monoclinic Sr2Rh2Ga3 in C2/m, #12 / r²SCAN / principal EFG component V_zz at the Sr site -8.77 ×10²¹ V/m² / asymmetry parameter of the electric field gradient at Sr 0.26 / Sr quadrupolar coupling constant C_Q (absolute value) 64.7 MHz / max. NQR freq. (Sr) 10.7 MHz / principal EFG component V_zz at the Rh site -10.8 ×10²¹ V/m² / asymmetry parameter of the electric field gradient at Rh 0.50
tetragonal CoIr3Ga4 in I4/mmm, #139 / r²SCAN / principal EFG component V_zz at the Co site 1.24 ×10²¹ V/m² / asymmetry parameter of the electric field gradient at Co 0.02 / Co quadrupolar coupling constant C_Q (absolute value) 12.6 MHz / max. NQR freq. (Co) 2.71 MHz / principal EFG component V_zz at the Ga site 1.43 ×10²¹ V/m² / asymmetry parameter of the electric field gradient at Ga 0.36